At the PBEsol level, ordered In0.75Ga0.25P (P-43m, no. 215) shows a volume per atom of 24 Å³/atom.
At the MACE-MPA-0 (machine-learned potential) level, FeRh2In (P4/mmm, no. 123) (uniaxial ε_[100] = -4.5%, ε⊥ = 0) shows a lowest optical phonon frequency at Γ (imaginary shown as negative) of 116.2 cm-1.
At the r2SCAN level, PtRh2 (I4/mmm) shows a calculated bandgap energy of 0.0 eV.
At the PET-OMat-S (machine-learned potential) level, PtAg4Sn (C2/m) shows a bulk elastic modulus of 97 GPa.